DFT results

We ran r²SCAN on rutile GeO2 (P42/mnm) with Mo on 2.08% of the Ge sites (7.5×10²⁰ cm⁻³) (periodic array of neutral dopants, at the undoped r2SCAN lattice, no spin-orbit coupling) (remark: not checked against measurements) and found that its calculated mean energy of the lowest majority-spin impurity band in the gap above the valence band edge is 0.98 eV, its calculated low-energy edge of the first majority-channel impurity band in the forbidden gap, referenced to the valence band edge is 0.97 eV, its calculated EIB,top − E_VBM for the lowest majority-spin in-gap impurity band is 0.98 eV, its filling fraction of the lowest in-gap impurity band in the majority spin channel is 100 %, its Mo-projected weight of the lowest spin-majority gap impurity band is 79 % and its Mo-neighbor weight of the lowest impurity band in the majority-spin gap is 7 %. When 3C-SiC (F-43m) with Zn on 1.56% of the C sites (7.6×10²⁰ cm⁻³) (periodic array of neutral dopants, at the undoped r2SCAN lattice, no spin-orbit coupling) is calculated with r²SCAN (remark: not checked against measurements), the calculated mean energy of the lowest majority-spin impurity band in the gap above the valence band edge is 1.05 eV, the calculated low-energy edge of the first majority-channel impurity band in the forbidden gap, referenced to the valence band edge is 0.90 eV, the calculated EIB,top − E_VBM for the lowest majority-spin in-gap impurity band is 1.50 eV, the filling fraction of the lowest in-gap impurity band in the majority spin channel is 100 %, the Zn-projected weight of the lowest spin-majority gap impurity band is 28 % and the Zn-neighbor weight of the lowest impurity band in the majority-spin gap is 29 %. When 3C-SiC (F-43m) with Tl on 1.56% of the C sites (7.6×10²⁰ cm⁻³) (periodic array of neutral dopants, at the undoped r2SCAN lattice, no spin-orbit coupling) is calculated with LAK on r2SCAN geometries (remark: not checked against measurements), the calculated mean energy of the lowest majority-spin impurity band in the gap above the valence band edge is 1.33 eV, the calculated low-energy edge of the first majority-channel impurity band in the forbidden gap, referenced to the valence band edge is 1.18 eV, the calculated EIB,top − E_VBM for the lowest majority-spin in-gap impurity band is 1.82 eV, the filling fraction of the lowest in-gap impurity band in the majority spin channel is 100 %, the Tl-projected weight of the lowest spin-majority gap impurity band is 32 % and the Tl-neighbor weight of the lowest impurity band in the majority-spin gap is 26 %. When heavily oxygen-doped 3C-SiC (F-43m, doping concentration 1.5×10²¹ cm⁻³, 3.12% Si-site substitution) (periodic array of neutral dopants, at the undoped r2SCAN lattice, site symmetry mm2, no spin-orbit coupling) is calculated with LAK on r2SCAN geometries (remark: not checked against measurements), the calculated mean energy of the lowest majority-spin impurity band in the gap above the valence band edge is 0.15 eV, the calculated low-energy edge of the first majority-channel impurity band in the forbidden gap, referenced to the valence band edge is -0.04 eV, the calculated EIB,top − E_VBM for the lowest majority-spin in-gap impurity band is 0.26 eV, the filling fraction of the lowest in-gap impurity band in the majority spin channel is 100 %, the O-projected weight of the lowest spin-majority gap impurity band is 16 % and the O-neighbor weight of the lowest impurity band in the majority-spin gap is 42 %.